formula & case & theory & remark & result \\
\hline
gaseous InMe3(SMe2) & name: (dimethyl sulfide)trimethylindium & PBE0-D3(BJ)//ωB97X-D3(BJ) & not checked against measurements; the ion is at best metastable & VDE of the anion (dissociated into weakly bound fragments) 1.14 eV \\
gaseous MoI4 & name: molybdenum tetraiodide & ωB97M-V//ωB97X-D3(BJ) & not checked against measurements; unsure, as CCSD(T) disagrees; probably a little low, as the bonds to iodine come out too short & vertical detachment energy of the anion 3.61 eV \\
gaseous NCl2 & name: nitrogen dichloride & ωB97M-V//ωB97X-D3(BJ) & not checked against measurements; spin-contaminated & VDE of the anion (dissociated into weakly bound fragments) 4.10 eV \\
gaseous NF2Br & name: bromodifluoroamine & r²SCAN-D4//ωB97X-D3(BJ) & not checked against measurements; not a one-electron transition, so may not be a spectrum's first strong band & VDE of the anion (dissociated into weakly bound fragments) 3.44 eV \\
gaseous HfCl(NH2)3 & name: triamidochlorohafnium & CCSD(T)//ωB97X-D3(BJ) & not checked against measurements; the ion is at best metastable & vertical detachment energy of the anion 1.05 eV \\
gaseous FeI2(CO) & name: carbonyldiiodoiron & B2GP-PLYP-D3(BJ)//ωB97X-D3(BJ) & not checked against measurements; spin-contaminated; probably a little low, as the bonds to iodine come out too short & vertical detachment energy of the anion 3.49 eV \\
gaseous Hf(OMe)3(SMe) & name: (methanethiolato)trimethoxohafnium & PBE0-D3(BJ)//ωB97X-D3(BJ) & not checked against measurements; the ion is at best metastable & vertical detachment energy of the anion 1.17 eV \\
gaseous BF3(OH2) & name: aquatrifluoroboron & B2GP-PLYP-D3(BJ)//ωB97X-D3(BJ) & not checked against measurements; not a one-electron transition, so may not be a spectrum's first strong band & VDE of the anion (dissociated into weakly bound fragments) 6.16 eV \\
gaseous Mo(CO)2 & name: dicarbonylmolybdenum & CCSD(T)//ωB97X-D3(BJ) & not checked against measurements & vertical detachment energy of the anion 1.60 eV \\
gaseous Co(OAc) & name: (acetato)cobalt & ωB97M-V//ωB97X-D3(BJ) & not checked against measurements; spin-contaminated & VDE (rearranged anion) 1.70 eV \\
gaseous Si(tBu)F3 & name: (tert-butyl)trifluorosilane & PBE0-D3(BJ)//ωB97X-D3(BJ) & not checked against measurements; the ion is at best metastable & vertical detachment energy of the anion 1.66 eV \\
gaseous TaMe4 & name: tetramethyltantalum & r²SCAN-D4//ωB97X-D3(BJ) & not checked against measurements & vertical detachment energy of the anion 0.46 eV \\
gaseous SiF4(PMe3) & name: tetrafluoro(trimethylphosphine)silicon & B2GP-PLYP-D3(BJ)//ωB97X-D3(BJ) & not checked against measurements; the ion is at best metastable & VDE of the anion (dissociated into weakly bound fragments) 2.55 eV \\
gaseous Mo(NtBu)(NH2)2 & name: diamido(tert-butylimido)molybdenum & B2GP-PLYP-D3(BJ)//ωB97X-D3(BJ) & not checked against measurements; spin-contaminated & vertical detachment energy of the anion 0.92 eV \\
gaseous SeH(iPr) & name: hydrido(isopropyl)selenium & PBE0-D3(BJ)//ωB97X-D3(BJ) & not checked against measurements; not a one-electron transition, so may not be a spectrum's first strong band; the ion is at best metastable & VDE of the anion (dissociated into weakly bound fragments) 2.20 eV \\
gaseous ClO2F & name: fluorodioxochlorine & ωB97M-V//ωB97X-D3(BJ) & not checked against measurements; spin-contaminated & VDE of the anion (substantial bond elongation) 3.97 eV \\
gaseous Si(iBu)F3 & name: trifluoro(isobutyl)silane & PBE0-D3(BJ)//ωB97X-D3(BJ) & not checked against measurements; the ion is at best metastable & vertical detachment energy of the anion 1.75 eV \\
gaseous SOI2 & name: diiodooxosulfur & r²SCAN-D4//ωB97X-D3(BJ) & not checked against measurements; an electronic state is unsure & vertical detachment energy of the anion 3.87 eV \\
gaseous Ru(PMe3) & name: (trimethylphosphine)ruthenium & B2GP-PLYP-D3(BJ)//ωB97X-D3(BJ) & not checked against measurements & vertical detachment energy of the anion 0.31 eV \\
gaseous CuCp(CNMe) & name: (cyclopentadienyl)(methyl isocyanide)copper & r²SCAN-D4//ωB97X-D3(BJ) & not checked against measurements; the ion is at best metastable & vertical detachment energy of the anion 1.07 eV \\
gaseous CuCl(PMe3) & name: chloro(trimethylphosphine)copper & r²SCAN-D4//ωB97X-D3(BJ) & not checked against measurements; the ion is at best metastable & vertical detachment energy of the anion 0.54 eV \\
gaseous tBuI & name: tert-butyl iodide & ωB97M-V//ωB97X-D3(BJ) & not checked against measurements; spin-contaminated & VDE of the anion (dissociated into weakly bound fragments) 3.12 eV \\
gaseous C2HF & name: fluoroacetylene & PBE0-D3(BJ)//ωB97X-D3(BJ) & not checked against measurements; the ion is at best metastable & vertical detachment energy of the anion 1.51 eV \\
gaseous IrCl2(OH) & name: dichloro(hydroxo)iridium & ωB97M-V//ωB97X-D3(BJ) & not checked against measurements & vertical detachment energy of the anion 3.30 eV \\
gaseous W(CO)(NH3) & name: ammine(carbonyl)tungsten & r²SCAN-D4//ωB97X-D3(BJ) & not checked against measurements; an electronic state is unsure & vertical detachment energy of the anion 0.73 eV \\
gaseous RhCp(NCMe) & name: (acetonitrile)(cyclopentadienyl)rhodium & B2GP-PLYP-D3(BJ)//ωB97X-D3(BJ) & not checked against measurements; spin-contaminated & vertical detachment energy of the anion 1.17 eV \\
gaseous SiEt2Cl2 & name: dichlorodiethylsilane & CCSD(T)//ωB97X-D3(BJ) & not checked against measurements; the ion is at best metastable & vertical detachment energy of the anion 2.13 eV \\
gaseous MoF5(NCO) & name: pentafluoro(isocyanato)molybdenum & ωB97M-V//ωB97X-D3(BJ) & not checked against measurements; far from the other functionals; a structure keeps a stray imaginary mode & vertical detachment energy of the anion 4.87 eV \\
gaseous 2-C4F6 & name: hexafluoro-2-butyne & PBE0-D3(BJ)//ωB97X-D3(BJ) & not checked against measurements & vertical detachment energy of the anion 2.60 eV \\
gaseous TaHF2 & name: difluorohydridotantalum & B2GP-PLYP-D3(BJ)//ωB97X-D3(BJ) & not checked against measurements & vertical detachment energy of the anion 0.90 eV \\
gaseous NiH2 & name: nickel dihydride & PBE0-D3(BJ)//ωB97X-D3(BJ) & not checked against measurements & vertical detachment energy of the anion 1.72 eV \\
gaseous BiI & name: bismuth monoiodide & ωB97M-V//ωB97X-D3(BJ) & not checked against measurements; a ground state's spin is unsure; probably a little low, as the bonds to iodine come out too short & vertical detachment energy of the anion 1.82 eV \\